Relaxed structures from a DFT study of these cases:
- tetrakis(dimethylamido)molybdenum adsorbed on a full inhibitor layer of acetic acid (bound by AcOH + OH* → C2H3O2* + H2O; 5.4 per nm²) on amorphous Al2O3 with 7.2 OH per nm²
- the reaction [C2H3O2]* + Mo(NMe2)4 → NMe2* + [C2H3O2]Mo(NMe2)3* (Mo(NMe2)4 = tetrakis(dimethylamido)molybdenum) at a full inhibitor layer of acetic acid (bound by AcOH + OH* → C2H3O2* + H2O; 5.4 per nm²) on amorphous Al2O3 with 7.2 OH per nm²
- the reaction O-H* + Mo(NMe2)4 → O-Mo(NMe2)3* + HNMe2 (Mo(NMe2)4 = tetrakis(dimethylamido)molybdenum) at a full inhibitor layer of acetic acid (bound by AcOH + OH* → C2H3O2* + H2O; 5.4 per nm²) on amorphous Al2O3 with 7.2 OH per nm²
- tetrakis(dimethylamido)molybdenum adsorbed on a full inhibitor layer of acetic acid (bound by AcOH + OH* → C2H3O2* + H2O; 5.4 per nm²), less one molecule per cell, on amorphous Al2O3 with 7.2 OH per nm²
- the reaction [C2H3O2]* + Mo(NMe2)4 → NMe2* + [C2H3O2]Mo(NMe2)3* (Mo(NMe2)4 = tetrakis(dimethylamido)molybdenum) at a full inhibitor layer of acetic acid (bound by AcOH + OH* → C2H3O2* + H2O; 5.4 per nm²), less one molecule per cell, on amorphous Al2O3 with 7.2 OH per nm²
- the reaction O-H* + Mo(NMe2)4 → O-Mo(NMe2)3* + HNMe2 (Mo(NMe2)4 = tetrakis(dimethylamido)molybdenum) at a full inhibitor layer of acetic acid (bound by AcOH + OH* → C2H3O2* + H2O; 5.4 per nm²), less one molecule per cell, on amorphous Al2O3 with 7.2 OH per nm²

They can include metastable forms and reference structures, such as a clean host or a free molecule. Learned potentials proposed many of the starting structures, and made any amorphous part.

A slab (Al36C20H50MoN4O67), relaxed in r2SCAN+rVV10 with the first 52 atoms held:
178
Lattice="10.3634 0 0 -0.0736 10.699 0 0 0 32.5" pbc="T T F"
H 0.559 4.656 6
H 9.607 0.713 6.199
H 5.632 10.403 6.731
O 0.467 5.129 6.829
O 9.748 10.666 6.761
H 9.216 6.821 7.071
O 5.081 10.394 7.52
H 5.85 3.325 7.611
H 1.074 0.032 7.696
O 8.667 6.339 7.703
O 9.895 2.857 7.856
O 7.309 9.059 7.923
O 7.394 1.112 8.008
O 5.21 2.731 8.013
O 2.407 3.369 8.13
Al 9.449 4.684 8.081
Al 1.776 5.05 8.104
O 2.843 6.349 8.106
Al 8.641 10.293 8.097
O 1.708 0.529 8.281
Al 1.059 2.227 8.485
Al 5.694 1.061 8.626
O 7.882 4.029 8.639
O 9.609 8.793 8.656
Al 8.473 2.212 8.85
Al 5.698 9.097 8.78
Al 8.071 7.672 8.858
O 3.776 9.044 9.201
Al 3.864 3.176 9.336
O 0.419 4.942 9.326
O 9.387 0.712 9.424
Al 3.141 7.388 9.432
O 4.031 1.361 9.509
O 6.329 7.542 9.528
Al 2.936 10.63 9.5
O 5.972 10.427 9.972
Al 6.879 4.149 10.114
O 0.801 2.328 10.245
O 5.134 4.168 10.174
Al 10.305 8.272 10.16
O 1.593 7.613 10.329
O 9.011 7.104 10.36
O 7.605 2.534 10.503
O 2.728 4.054 10.619
Al 0.226 0.58 10.739
O 4.096 6.629 10.674
Al 0.954 4.024 10.781
O 1.936 10.629 10.955
O 7.274 5.504 11.122
Al 5.875 6.843 11.183
O 9.971 9.604 11.252
Al 4.009 4.947 11.604
Al 5.889 10.158 11.632
Al 8.877 5.875 11.66
O 10.019 4.528 11.9
Al 8.09 1.932 12.095
Al 2.066 7.336 12.083
O 6.381 8.497 12.124
O 9.742 1.288 12.224
O 6.918 0.677 12.486
O 2.44 5.671 12.515
O 5.315 5.92 12.618
O 4.479 10.643 12.637
Al 2.584 10.49 12.691
O 0.418 7.581 12.771
O 4.414 3.664 12.947
Al 10.069 9.219 12.927
O 2.949 8.604 12.984
O 7.711 3.282 13.194
O 2.325 1.512 13.267
O 8.579 5.966 13.444
O 0.906 10.269 13.577
Al 0.416 1.3 13.73
Al 6.049 3.567 13.775
Al 5.742 0.524 13.907
Al 9.373 4.302 13.89
Al 6.927 8.592 13.862
O 8.72 8.563 13.879
Al 3.549 2.48 14.102
Al 2.161 5.306 14.223
Al 9.833 6.967 14.194
O 0.092 2.941 14.279
Al 5.154 6.126 14.328
O 5.333 2.074 14.495
O 0.455 5.511 14.516
O 5.497 7.833 14.614
Al 3.643 8.268 14.637
O 6.796 10.155 14.705
O 3.469 6.412 14.784
O 2.688 3.793 14.968
O 9.465 0.911 15.115
O 6.115 4.857 15.053
O 3.943 10.078 15.183
O 3.191 1.357 15.748
H 2.034 3.486 15.659
O 8.635 4.002 15.652
O 0.046 7.767 15.699
O 2.154 8.318 15.709
Al 8.251 10.419 15.787
Al 9.687 2.562 15.945
C 3.361 0.16 16.013
C 1.217 7.617 16.167
Al 7.18 4.511 16.541
O 7.96 8.702 16.551
O 0.908 2.963 16.762
O 7.416 0.649 17.035
O 6.148 3.177 17.112
H 2.388 6.106 17.097
H 5.842 7.069 17.215
H 4.105 7.507 17.214
O 9.597 9.945 17.205
H 1.657 10.198 17.173
H 0.629 5.938 17.335
C 1.453 6.642 17.257
C 2.734 10.34 17.298
C 8.922 8.885 17.382
O 8.933 2.148 17.635
H 3.191 9.405 17.605
C 4.997 7.355 17.834
H 5.236 0.891 17.878
C 8.107 1.24 17.93
C 1.535 3.012 17.922
O 7.33 5.536 17.921
H 2.946 0.397 18.061
O 2.436 3.815 18.111
H 9.136 6.942 18.131
H 3.953 2.055 18.248
H 1.553 7.183 18.198
C 5.848 2.881 18.342
H 5.256 8.306 18.302
H 4.522 5.47 18.383
C 4.948 1.711 18.533
C 9.166 7.971 18.485
H 0.737 1.11 18.588
N 4.775 6.332 18.864
C 1.119 2.043 18.995
H 10.087 8.223 19.005
H 8.316 8.012 19.185
C 7.961 0.781 19.341
O 6.195 3.548 19.332
H 10.285 4.667 19.411
H 7.2 10.639 19.384
H 3.263 7.666 19.537
H 4.933 1.399 19.576
H 0.313 2.505 19.565
H 8.943 0.472 19.704
H 1.956 1.877 19.673
H 2.834 5.949 19.65
Mo 6.861 5.526 19.85
C 3.644 6.668 19.766
H 7.611 1.588 19.98
H 9.908 6.261 20.047
H 5.447 8.303 20.205
C 9.878 5.201 20.285
H 4.126 4.104 20.406
N 8.534 4.76 20.576
N 7.231 7.298 20.74
H 9.161 2.741 20.815
H 3.981 6.652 20.8
C 6.187 8.278 20.996
H 0.209 5.021 21.123
H 6.609 9.289 21.093
C 8.57 3.519 21.318
H 8.915 8.462 21.324
C 4.547 4.19 21.405
N 5.7 5.057 21.439
H 7.56 3.142 21.474
H 4.799 3.169 21.742
C 8.315 7.602 21.668
H 8.972 6.752 21.81
H 5.663 8.063 21.941
H 3.757 4.559 22.08
H 9.037 3.67 22.304
H 7.916 7.884 22.652
C 6.115 5.244 22.815
H 7.02 5.843 22.876
H 6.319 4.279 23.308
H 5.328 5.734 23.409

A slab (Al36C18H43MoN3O67), relaxed in r2SCAN+rVV10 with the first 52 atoms held:
168
Lattice="10.3634 0 0 -0.0736 10.699 0 0 0 32.5" pbc="T T F"
H 0.559 4.656 6
H 9.607 0.713 6.199
H 5.632 10.403 6.731
O 0.467 5.129 6.829
O 9.748 10.666 6.761
H 9.216 6.821 7.071
O 5.081 10.394 7.52
H 5.85 3.325 7.611
H 1.074 0.032 7.696
O 8.667 6.339 7.703
O 9.895 2.857 7.856
O 7.309 9.059 7.923
O 7.394 1.112 8.008
O 5.21 2.731 8.013
O 2.407 3.369 8.13
Al 9.449 4.684 8.081
Al 1.776 5.05 8.104
O 2.843 6.349 8.106
Al 8.641 10.293 8.097
O 1.708 0.529 8.281
Al 1.059 2.227 8.485
Al 5.694 1.061 8.626
O 7.882 4.029 8.639
O 9.609 8.793 8.656
Al 8.473 2.212 8.85
Al 5.698 9.097 8.78
Al 8.071 7.672 8.858
O 3.776 9.044 9.201
Al 3.864 3.176 9.336
O 0.419 4.942 9.326
O 9.387 0.712 9.424
Al 3.141 7.388 9.432
O 4.031 1.361 9.509
O 6.329 7.542 9.528
Al 2.936 10.63 9.5
O 5.972 10.427 9.972
Al 6.879 4.149 10.114
O 0.801 2.328 10.245
O 5.134 4.168 10.174
Al 10.305 8.272 10.16
O 1.593 7.613 10.329
O 9.011 7.104 10.36
O 7.605 2.534 10.503
O 2.728 4.054 10.619
Al 0.226 0.58 10.739
O 4.096 6.629 10.674
Al 0.954 4.024 10.781
O 1.936 10.629 10.955
O 7.274 5.504 11.122
Al 5.875 6.843 11.183
O 9.971 9.604 11.252
Al 4.009 4.947 11.604
Al 5.904 10.161 11.64
Al 8.877 5.88 11.665
O 10.021 4.531 11.899
Al 8.09 1.903 12.095
Al 2.085 7.345 12.081
O 6.407 8.506 12.145
O 9.747 1.268 12.243
O 6.947 0.628 12.544
O 2.455 5.681 12.514
O 5.302 5.93 12.611
O 4.487 10.643 12.628
Al 2.59 10.493 12.679
O 0.446 7.587 12.783
O 4.42 3.626 12.861
Al 10.08 9.216 12.931
O 2.978 8.623 12.964
O 7.726 3.273 13.163
O 2.326 1.51 13.257
O 8.602 5.98 13.446
O 0.914 10.267 13.584
Al 0.438 1.291 13.745
Al 6.045 3.54 13.673
Al 9.388 4.309 13.868
O 8.753 8.548 13.903
Al 6.975 8.616 13.885
Al 5.704 0.472 13.972
Al 3.566 2.495 14.053
Al 2.178 5.34 14.225
Al 9.871 6.97 14.218
O 0.071 2.922 14.27
Al 5.16 6.146 14.32
O 5.349 2.074 14.442
O 0.469 5.494 14.507
O 5.531 7.853 14.617
Al 3.696 8.312 14.613
O 3.48 6.46 14.778
O 6.827 10.165 14.824
O 2.718 3.815 14.91
O 6.077 4.806 14.929
O 4.058 10.172 15.166
O 9.529 0.898 15.276
H 2.091 3.512 15.633
O 8.65 4.051 15.626
O 3.239 1.433 15.704
O 0.192 7.718 15.722
O 2.236 8.462 15.653
Al 8.227 10.51 15.913
C 3.424 0.245 15.983
Al 9.734 2.625 15.962
C 1.369 7.712 16.179
Al 7.113 4.543 16.379
O 0.977 3.013 16.719
O 8.428 8.91 16.674
O 6.28 3.096 17.017
H 1.672 10.392 17.126
H 2.756 6.478 17.208
C 1.748 6.869 17.34
C 2.757 10.446 17.25
O 7.656 0.594 17.402
O 6.884 5.827 17.487
H 1.052 6.051 17.493
H 3.132 9.481 17.556
O 9.014 2.334 17.653
C 9.285 8.851 17.667
H 5.714 9.066 17.706
H 9.379 6.725 17.774
C 1.613 3.11 17.878
O 10.023 9.802 17.938
H 3.022 0.489 18.02
H 5.344 0.913 18.03
O 2.556 3.87 17.996
H 4.527 7.781 17.992
C 8.286 1.428 18.138
H 1.754 7.503 18.231
H 4.088 2.144 18.314
C 5.987 2.94 18.272
C 9.293 7.578 18.442
C 5.172 8.511 18.49
C 5.087 1.804 18.603
H 0.733 1.3 18.701
H 8.327 7.461 18.921
C 1.155 2.249 19.026
H 4.546 9.24 19.031
O 6.348 3.741 19.154
H 10.076 7.585 19.195
H 7.395 9.503 19.292
Mo 6.308 5.891 19.35
N 6.092 7.847 19.381
C 8.212 1.288 19.618
H 0.382 2.792 19.572
H 5.084 1.593 19.67
H 1.994 2.092 19.702
H 3.618 7.319 19.824
H 8.959 0.536 19.897
H 7.242 0.922 19.936
H 8.709 4.388 20.032
H 2.53 5.929 20.016
C 6.894 8.866 20.03
H 8.444 2.228 20.107
N 4.574 5.479 20.199
C 3.464 6.393 20.367
H 3.469 3.699 20.485
H 6.254 9.527 20.637
H 7.649 8.431 20.68
N 7.467 5.807 20.924
H 5.153 3.636 21.048
C 4.278 4.272 20.958
C 8.568 4.871 20.999
H 9.506 5.383 21.264
H 3.318 6.645 21.43
H 8.398 4.096 21.766
H 3.943 4.544 21.969
H 6.41 7.149 22.136
C 7.275 6.489 22.189
H 8.155 7.082 22.485
H 7.097 5.759 22.992

A slab (Al36C12H26O67), relaxed in r2SCAN+rVV10 with the first 52 atoms held:
141
Lattice="10.3634 0 0 -0.0736 10.699 0 0 0 27.5" pbc="T T F"
H 0.559 4.656 6
H 9.607 0.713 6.199
H 5.632 10.403 6.731
O 0.467 5.129 6.829
O 9.748 10.666 6.761
H 9.216 6.821 7.071
O 5.081 10.394 7.52
H 5.85 3.325 7.611
H 1.074 0.032 7.696
O 8.667 6.339 7.703
O 9.895 2.857 7.856
O 7.309 9.059 7.923
O 7.394 1.112 8.008
O 5.21 2.731 8.013
O 2.407 3.369 8.13
Al 9.449 4.684 8.081
Al 1.776 5.05 8.104
O 2.843 6.349 8.106
Al 8.641 10.293 8.097
O 1.708 0.529 8.281
Al 1.059 2.227 8.485
Al 5.694 1.061 8.626
O 7.882 4.029 8.639
O 9.609 8.793 8.656
Al 8.473 2.212 8.85
Al 5.698 9.097 8.78
Al 8.071 7.672 8.858
O 3.776 9.044 9.201
Al 3.864 3.176 9.336
O 0.419 4.942 9.326
O 9.387 0.712 9.424
Al 3.141 7.388 9.432
O 4.031 1.361 9.509
O 6.329 7.542 9.528
Al 2.936 10.63 9.5
O 5.972 10.427 9.972
Al 6.879 4.149 10.114
O 0.801 2.328 10.245
O 5.134 4.168 10.174
Al 10.305 8.272 10.16
O 1.593 7.613 10.329
O 9.011 7.104 10.36
O 7.605 2.534 10.503
O 2.728 4.054 10.619
Al 0.226 0.58 10.739
O 4.096 6.629 10.674
Al 0.954 4.024 10.781
O 1.936 10.629 10.955
O 7.274 5.504 11.122
Al 5.875 6.843 11.183
O 9.971 9.604 11.252
Al 4.009 4.947 11.604
Al 5.902 10.137 11.624
Al 8.888 5.909 11.674
O 10.037 4.529 11.907
Al 8.073 1.89 12.082
Al 2.002 7.327 12.114
O 6.417 8.491 12.124
O 9.742 1.29 12.234
O 6.914 0.63 12.53
O 2.432 5.667 12.542
O 5.278 5.94 12.63
O 4.464 10.614 12.567
Al 2.579 10.472 12.68
O 0.345 7.505 12.764
O 4.418 3.633 12.885
Al 10.081 9.15 12.931
O 2.894 8.614 13.028
O 7.707 3.242 13.149
O 2.358 1.483 13.314
O 8.586 5.93 13.419
O 0.89 10.264 13.55
Al 0.46 1.285 13.708
Al 6.054 3.549 13.682
Al 9.495 4.317 13.776
Al 5.648 0.471 13.921
Al 6.955 8.599 13.864
O 8.724 8.592 13.923
Al 3.557 2.526 14.066
O 0.184 2.936 14.235
Al 2.127 5.382 14.263
Al 5.093 6.176 14.346
Al 9.67 6.968 14.446
O 5.328 2.077 14.472
O 0.43 5.535 14.598
O 5.477 7.891 14.566
Al 3.668 8.352 14.656
O 3.407 6.508 14.816
O 6.797 10.162 14.77
O 6.11 4.854 14.917
O 2.738 3.849 14.963
O 4.14 10.259 15.058
O 9.547 0.948 15.25
O 8.7 3.984 15.499
O 0.446 8.03 15.496
H 2.125 3.541 15.682
Al 8.191 0.009 15.802
O 8.383 6.7 15.82
O 3.294 1.395 15.898
Al 9.786 2.644 15.9
Al 7.523 5.153 15.961
O 2.497 8.606 16.032
C 3.792 0.288 16.085
C 1.413 7.978 16.284
H 8.497 7.143 16.702
O 0.96 2.987 16.778
O 7.18 1.087 16.886
O 8.595 9.475 16.947
O 5.471 6.601 17.058
H 2.024 6.313 17.402
C 1.363 7.177 17.54
H 4.509 9.536 17.465
C 3.971 10.481 17.469
O 8.828 2.405 17.573
O 6.9 4.994 17.628
C 7.672 1.935 17.706
H 0.357 6.839 17.771
C 1.589 2.748 17.916
C 5.883 5.785 17.881
H 4.615 0.553 17.987
H 3.022 10.362 17.991
H 0.81 0.739 18.059
C 8.423 8.91 18.103
O 8.513 7.695 18.247
O 2.516 3.439 18.291
H 1.783 7.755 18.365
H 5.857 2.687 18.488
C 1.098 1.565 18.714
C 6.82 2.339 18.863
H 4.46 4.823 19.106
C 5.225 5.6 19.214
H 7.057 10.085 19.199
H 8.784 0.004 19.259
H 0.209 1.871 19.269
C 8.107 9.795 19.275
H 1.864 1.255 19.421
H 7.297 3.129 19.434
H 6.633 1.469 19.493
H 4.725 6.521 19.509
H 5.939 5.287 19.973
H 8.256 9.251 20.204

A slab (Al36C20H50MoN4O67), relaxed in r2SCAN+rVV10 with the first 52 atoms held:
178
Lattice="10.3634 0 0 -0.0736 10.699 0 0 0 32.5" pbc="T T F"
H 0.559 4.656 6
H 9.607 0.713 6.199
H 5.632 10.403 6.731
O 0.467 5.129 6.829
O 9.748 10.666 6.761
H 9.216 6.821 7.071
O 5.081 10.394 7.52
H 5.85 3.325 7.611
H 1.074 0.032 7.696
O 8.667 6.339 7.703
O 9.895 2.857 7.856
O 7.309 9.059 7.923
O 7.394 1.112 8.008
O 5.21 2.731 8.013
O 2.407 3.369 8.13
Al 9.449 4.684 8.081
Al 1.776 5.05 8.104
O 2.843 6.349 8.106
Al 8.641 10.293 8.097
O 1.708 0.529 8.281
Al 1.059 2.227 8.485
Al 5.694 1.061 8.626
O 7.882 4.029 8.639
O 9.609 8.793 8.656
Al 8.473 2.212 8.85
Al 5.698 9.097 8.78
Al 8.071 7.672 8.858
O 3.776 9.044 9.201
Al 3.864 3.176 9.336
O 0.419 4.942 9.326
O 9.387 0.712 9.424
Al 3.141 7.388 9.432
O 4.031 1.361 9.509
O 6.329 7.542 9.528
Al 2.936 10.63 9.5
O 5.972 10.427 9.972
Al 6.879 4.149 10.114
O 0.801 2.328 10.245
O 5.134 4.168 10.174
Al 10.305 8.272 10.16
O 1.593 7.613 10.329
O 9.011 7.104 10.36
O 7.605 2.534 10.503
O 2.728 4.054 10.619
Al 0.226 0.58 10.739
O 4.096 6.629 10.674
Al 0.954 4.024 10.781
O 1.936 10.629 10.955
O 7.274 5.504 11.122
Al 5.875 6.843 11.183
O 9.971 9.604 11.252
Al 4.009 4.947 11.604
Al 5.88 10.156 11.628
Al 8.895 5.877 11.689
O 10.05 4.474 11.955
Al 8.081 1.86 12.085
Al 1.983 7.314 12.088
O 6.4 8.519 12.137
O 9.78 1.333 12.248
O 2.41 5.663 12.497
O 4.425 10.639 12.539
O 6.88 0.641 12.557
O 5.255 5.949 12.638
O 4.534 3.555 12.709
Al 2.55 10.449 12.68
O 0.336 7.483 12.799
O 2.905 8.602 12.916
Al 10.042 9.12 12.93
O 7.752 3.204 13.173
O 2.327 1.433 13.359
O 8.573 5.865 13.435
O 0.864 10.204 13.565
Al 6.072 3.472 13.652
Al 0.39 1.189 13.797
Al 3.535 2.606 13.836
Al 5.538 0.455 13.945
Al 9.463 4.259 13.86
Al 6.925 8.644 13.89
O 8.687 8.56 13.924
Al 2.125 5.374 14.22
Al 5.107 6.155 14.372
O 5.2 2.069 14.49
Al 9.615 6.93 14.465
Al 3.664 8.323 14.524
O 0.346 2.871 14.554
O 0.407 5.487 14.591
O 5.478 7.876 14.556
H 1.319 3.258 14.674
O 2.628 3.792 14.705
O 3.398 6.5 14.759
O 6.718 10.217 14.835
O 6.096 4.777 14.854
O 9.327 0.986 14.961
O 4.096 10.158 14.972
O 8.671 3.862 15.53
O 2.291 8.625 15.673
Al 8.121 0.131 15.817
O 8.25 6.642 15.796
O 0.241 7.848 15.771
Al 7.482 5.049 15.925
C 1.403 7.916 16.23
Al 9.647 2.469 16.257
C 3.909 10.538 16.265
O 3.402 0.86 16.53
H 8.399 7.1 16.667
H 1.728 3.992 16.751
O 5.196 6.425 16.823
O 7.954 1.629 16.927
O 0.358 1.062 17.004
H 10.133 5.488 17.021
O 8.272 9.546 16.973
H 5.42 2.27 17.097
H 2.097 6.169 17.148
H 4.405 8.577 17.067
H 5.644 9.773 17.186
C 4.563 9.635 17.272
O 6.633 4.872 17.504
C 1.784 7.167 17.464
H 1.889 9.877 17.549
C 1.418 3.613 17.73
C 5.559 5.592 17.656
N 10.306 3.536 17.847
H 1.893 2.643 17.859
C 9.839 4.922 17.908
C 7.321 2.049 18.046
H 8.761 4.959 18.03
H 2.633 7.637 17.951
C 5.84 1.98 18.062
H 0.944 7.061 18.14
C 8.21 8.92 18.111
C 0.529 0.604 18.181
O 8.465 7.721 18.192
H 0.396 9.206 18.211
H 5.494 0.969 18.273
H 4.231 9.88 18.28
C 1.146 9.991 18.323
H 1.814 4.291 18.489
H 3.929 4.647 18.571
H 5.463 2.628 18.849
H 10.252 5.435 18.786
C 4.732 5.324 18.875
O 7.959 2.521 18.987
O 0.132 1.116 19.249
H 4.27 6.246 19.222
H 6.821 10.136 19.179
C 7.818 9.714 19.322
H 1.584 9.894 19.316
H 8.502 10.552 19.475
H 7.424 4.928 19.577
H 5.297 4.853 19.673
Mo 9.718 2.948 20.059
H 3.112 2.771 20.159
H 7.812 9.073 20.2
H 2.431 5.04 20.309
H 8.031 6.32 20.474
H 1.996 1.457 20.561
C 7.761 5.257 20.553
N 1.161 3.379 20.7
C 2.286 2.471 20.823
H 0.808 5.447 20.896
N 8.877 4.454 20.99
C 1.623 4.731 20.985
H 6.925 5.187 21.268
H 7.196 0.755 21.434
N 9.083 1.734 21.488
H 7.142 2.522 21.517
H 9.494 10.374 21.688
H 2.684 2.477 21.848
H 0.552 0.804 21.872
C 7.689 1.644 21.862
H 2.032 4.787 22.004
C 9.856 0.667 22.072
C 9.15 4.716 22.394
H 9.307 5.789 22.577
H 10.027 4.166 22.726
H 7.583 1.57 22.953
H 8.296 4.405 23.013
H 9.71 0.643 23.162

A slab (Al36C18H48MoN4O66), relaxed in r2SCAN+rVV10 with the first 52 atoms held:
173
Lattice="10.3634 0 0 -0.0736 10.699 0 0 0 30" pbc="T T F"
H 0.559 4.656 6
H 9.607 0.713 6.199
H 5.632 10.403 6.731
O 0.467 5.129 6.829
O 9.748 10.666 6.761
H 9.216 6.821 7.071
O 5.081 10.394 7.52
H 5.85 3.325 7.611
H 1.074 0.032 7.696
O 8.667 6.339 7.703
O 9.895 2.857 7.856
O 7.309 9.059 7.923
O 7.394 1.112 8.008
O 5.21 2.731 8.013
O 2.407 3.369 8.13
Al 9.449 4.684 8.081
Al 1.776 5.05 8.104
O 2.843 6.349 8.106
Al 8.641 10.293 8.097
O 1.708 0.529 8.281
Al 1.059 2.227 8.485
Al 5.694 1.061 8.626
O 7.882 4.029 8.639
O 9.609 8.793 8.656
Al 8.473 2.212 8.85
Al 5.698 9.097 8.78
Al 8.071 7.672 8.858
O 3.776 9.044 9.201
Al 3.864 3.176 9.336
O 0.419 4.942 9.326
O 9.387 0.712 9.424
Al 3.141 7.388 9.432
O 4.031 1.361 9.509
O 6.329 7.542 9.528
Al 2.936 10.63 9.5
O 5.972 10.427 9.972
Al 6.879 4.149 10.114
O 0.801 2.328 10.245
O 5.134 4.168 10.174
Al 10.305 8.272 10.16
O 1.593 7.613 10.329
O 9.011 7.104 10.36
O 7.605 2.534 10.503
O 2.728 4.054 10.619
Al 0.226 0.58 10.739
O 4.096 6.629 10.674
Al 0.954 4.024 10.781
O 1.936 10.629 10.955
O 7.274 5.504 11.122
Al 5.875 6.843 11.183
O 9.971 9.604 11.252
Al 4.009 4.947 11.604
Al 5.889 10.17 11.633
Al 8.89 5.906 11.698
O 10.043 4.509 11.936
Al 8.065 1.858 12.098
Al 1.978 7.299 12.096
O 6.369 8.497 12.135
O 9.751 1.267 12.282
O 2.435 5.661 12.549
O 4.406 10.608 12.496
O 6.839 0.677 12.555
O 5.274 5.946 12.615
Al 2.567 10.398 12.669
O 4.534 3.622 12.779
O 0.312 7.472 12.757
Al 10.04 9.124 12.923
O 2.887 8.535 13.006
O 2.327 1.438 13.206
O 7.724 3.195 13.216
O 8.575 5.891 13.456
O 0.892 10.173 13.577
Al 3.509 2.574 13.749
Al 0.469 1.178 13.814
Al 6.065 3.445 13.754
Al 9.485 4.277 13.815
Al 6.912 8.577 13.86
O 8.683 8.552 13.915
Al 5.424 0.381 13.999
O 0.229 2.878 14.337
Al 2.116 5.412 14.276
Al 5.109 6.122 14.305
O 5.106 2.036 14.494
Al 9.669 6.955 14.463
H 1.548 3.332 14.647
O 0.416 5.511 14.61
O 2.526 3.728 14.685
O 5.508 7.797 14.657
Al 3.631 8.314 14.659
O 6.681 10.13 14.717
O 3.447 6.429 14.856
O 4.026 10.125 14.932
O 6.105 4.81 14.96
O 9.415 0.88 15.209
O 8.726 3.92 15.539
H 3.364 10.602 15.473
O 0.326 8.028 15.597
Al 8.015 0.008 15.783
O 1.963 1.056 15.804
O 8.369 6.65 15.885
Al 9.707 2.509 15.983
Al 7.541 5.061 16.031
O 2.446 8.54 16.025
C 1.215 8.538 16.324
H 8.575 7.109 16.712
O 7.022 1.202 16.753
C 1.896 1.858 16.762
O 0.863 2.581 16.988
H 5.679 8.716 17.019
O 8.239 9.468 16.986
H 3.976 2.093 17.127
H 4.683 6.559 17.203
H 4.415 4.822 17.31
H 0.55 10.245 17.314
O 8.78 2.238 17.607
C 0.835 9.225 17.588
C 7.588 1.854 17.707
C 3.053 1.991 17.704
O 6.994 4.882 17.664
C 4.729 5.697 17.882
H -0.033 8.763 18.041
C 7.553 8.914 17.968
C 6.069 9.087 17.973
H 5.795 10.142 18.017
H 3.136 1.068 18.286
H 1.682 9.263 18.27
H 2.921 2.831 18.381
C 6.118 5.535 18.417
H 0.216 6.404 18.433
H 4.029 5.896 18.692
H 5.764 2.14 18.767
O 8.159 8.213 18.79
H 5.645 8.546 18.815
C 6.832 2.083 18.964
H 9.278 4.238 19.016
H 7.191 2.976 19.467
O 6.442 6.009 19.506
C 0.184 6.545 19.535
H 7.004 1.221 19.618
H 0.308 7.604 19.747
H 1.069 6.018 19.933
C 9.333 4.601 20.054
N 9.347 6.039 20.134
H 9.675 9.429 20.106
H 4.044 8.101 20.301
H 10.248 4.166 20.49
H 5.299 10.147 20.467
H 8.478 4.199 20.599
Mo 7.75 7.128 20.781
H 4.671 6.638 21.08
C 4.679 7.724 21.13
N 6.022 8.247 21.079
H 6.956 10.121 21.115
C 9.583 9.55 21.184
C 5.964 9.679 21.219
H 9.211 10.569 21.386
H 5.793 4.969 21.607
H 0.224 9.494 21.629
N 8.705 8.544 21.745
H 4.168 8.027 22.059
N 7.587 5.845 22.248
H 5.559 9.981 22.2
C 6.51 4.895 22.422
H 6.888 3.86 22.458
H 9.053 4.579 23.08
H 9.452 6.305 23.08
C 8.468 8.84 23.149
C 8.642 5.592 23.21
H 8.038 9.845 23.273
H 5.973 5.067 23.367
H 7.776 8.119 23.577
H 9.406 8.823 23.722
H 8.27 5.656 24.243
